DFT results

low-density amorphous InGaZnO$_4$ (4.75 g/cm³), O atom (bonded to 2 Ga and 1 Zn; 3.10 Å from the defect) at interstitial H (charge +1; as a hydroxyl; nearest metals Zn at 2.4 Å, Zn at 2.4 Å, Ga at 2.7 Å, In at 2.9 Å and Zn at 3.4 Å)
functional: DFT-r2SCAN
remark: not checked against measurements; a learned potential made the glass; without the cell's charged background, about 0.2 eV higher per unit of positive charge; with the core hole its sign may differ
initial-state O 1s core-level shift (CLS) from the mean O binding energy in the defect-free film: 0.57 eV
change in the atom's initial-state O 1s binding energy on introducing the defect: 0.12 eV